DFT results

ωB97X-D3(BJ) run on oxidative addition Pt(PF3)3(g) + CH4(g) → PtH(CH3)(PF3)3(g) finished: Hirshfeld charge q_Pt in reactant 1 = -0.03 e, bond distance d(C–H) (reactant 2, reacting bond) = 1.10 Å, Mayer bond order of the reacting C-H bond in the second reactant = 1.00, q(C) (Hirshfeld, second reactant) = -0.17 e